| Formula | Space group | Method | Remark | Result | observed |
|---|---|---|---|---|---|
| AgPb7I16 | C2/m | rev-vdW-DF2 | the magnetic order is undecided | maximum atomic magnetic moment μ_max 0.18 μB; saturation magnetic polarisation J_s 0.01 T; energy by which FM order is favored over the best competing order -2 meV per magnetic atom | - |
| Mg2TiTa3O12 | Cmm2, #35 | r2SCAN meta-GGA | the magnetic order is undecided | maximum atomic magnetic moment μ_max 0.11 μB; saturation magnetic polarisation J_s 0.03 T; abs((N_↑ − N_↓)/(N_↑ + N_↓)) at E_F 33 %; energy by which FM order is favored over the best competing order 1 meV per magnetic atom | - |
| YbMgNi4 | F-43m | r²SCAN+rVV10 | - | maximum atomic magnetic moment μ_max 0.35 μB; saturation magnetic polarisation J_s 0.21 T; abs((N_↑ − N_↓)/(N_↑ + N_↓)) at E_F 71 %; energy by which FM order is favored over the best competing order 3 meV per magnetic atom | - |
| UIr2Si2 | I4/mmm, #139 | r2SCAN meta-GGA | - | maximum atomic magnetic moment μ_max 2.30 μB; saturation magnetic polarisation J_s 0.00 T; abs((N_↑ − N_↓)/(N_↑ + N_↓)) at E_F 0.0 %; energy by which FM order is favored over the best competing order -129 meV per magnetic atom | UIr2Si2 (CaBe2Ge2 type, P4/nmm): ordered moment = 0.1 μB (for U, neutron diffraction) |